| formula | system | method | remark | result |
|---|---|---|---|---|
| single Cl adatom on a free-standing 2H WSe2 monolayer with 2% in-plane biaxial compression | - | dielectric-dependent range-separated hybrid r2SCAN | a charge is only barely stable; such values missed their lab check | donor level (0/+) above Ev 0.01 eV; donor level (0/+) below Ec 2.66 eV; (+1/0) charge transition level relative to the vacuum level -5.69 eV |
| the gas-phase abstraction Co(tmeda)Cl2 + NH2 → Co(CH3N(CH3)CH2CHN(CH3)CH3)Cl2 + NH3 | tmeda: tetramethylethylenediamine | transition-state theory with Eckart tunneling on PW6B95-D3(BJ)//ωB97X-D3(BJ) | not checked against measurements; spin-contaminated | log10 of the bimolecular rate constant in cm³/(molecule·s) at 100 °C (high-pressure limit) -11.8; log10 of the bimolecular rate constant in cm³/(molecule·s) at 200 °C (high-pressure limit) -12.2; log10 of the bimolecular rate constant in cm³/(molecule·s) at 300 °C (high-pressure limit) -12.4; log10 of the bimolecular rate constant in cm³/(molecule·s) at 400 °C (high-pressure limit) -12.6 |